First-principles data

GaAlO3 in R-3 | derived from r2SCAN and from AFQMC on cohesion (with the RPA's size correction) | cohesive energy by AFQMC per volume: 0.629 eV/Å³
scandium orthoaluminate in R3c | derived from r2SCAN and from AFQMC on cohesion (with the RPA's size correction) | cohesive energy by AFQMC per volume: 0.688 eV/Å³
3C-carborundum in F-43m | derived from r2SCAN and from AFQMC on cohesion (with the RPA's size correction) | cohesive energy by AFQMC per volume: 0.626 eV/Å³
Be3WN4 in Pmc21 | derived from r2SCAN and from AFQMC on cohesion (with the RPA's size correction) | cohesive energy by AFQMC per volume: 0.644 eV/Å³